{"compound": "Mg3ZnSe4", "space_group": "P-43m", "system": "Li on Mg's site", "method": "r²SCAN+rVV10 with HSE06 band edges", "remark": "further charges may be stable", "charge-state transition level (0/1−) referenced to the VBM [eV]": 0.89, "charge-state transition level (0/1−) under the CBM [eV]": 2.36}
{"compound": "Ba2ReO5(101) surface", "space_group": "Pnma", "system": "terminated by 2 O, with Ba beneath", "method": "r²SCAN", "surface energy [J m⁻²]": 0.51}